Calculated properties

Within r2SCAN+rVV10, a sheet of CoSe in R-3m (1 layer) is found to have a workfunction of 4.52 eV.
Within DFT-PBEsol, the (010) facet of monoclinic AuCuF6 in P21/c, no. 14 (13.8-Å-thick slab) is found to have a workfunction of 8.52 eV.